First-principles data

Crystal	Space group	Case	Functional	Calculated electronic band gap [eV]	measured
nickeline (NiAs)	P6₃/mmc	(0001) plane strained biaxially by -0.8%	PBEsol	0.00	unstrained NiAs (niccolite, P63/mmc): band gap = 0 eV (metallic, no gap)
VSe	Cmcm	-	HSEsol	2.11	-